First-principles data

Task: estimate the r2SCAN result for K2La2Mn3O10 (space group I4/mmm).
Answer: magnetic moment 0.5 μB/atom

Q: What does LDA give for orthorhombic Cu1 Ni3 (space group Cmmm)?
A: The magnetic moment is 0.3 μB/atom.

Task: estimate the PBE result for monoclinic Cr1 Cu1 Hf1 Se4 (space group P2/m).
Answer: magnetic moment 0.4 μB/atom

Q: What does RPBE give for Sr2NbRuO6 (space group I4/m)?
A: The magnetic moment is 0.1 μB/atom.

Task: estimate the PBE result for cubic Ag2 Tm1 Y1 (space group Fm-3m) (+1.5% biaxial strain parallel to (111), zero out-of-plane strain).
Answer: magnetic moment 0.3 μB/atom

Task: estimate the PBEsol result for orthorhombic Nb1 O8 Ti1 V2 (space group Cmm2).
Answer: magnetic moment 0.2 μB/atom

Task: estimate the LDA result for cubic Ba2 O6 Ru1 Ti1 (space group Fm-3m).
Answer: magnetic moment 0.2 μB/atom

Q: What does PBE give for hexagonal Fe1 Hg4 Ni1 (space group P6_222)?
A: The magnetic moment is 0.5 μB/atom.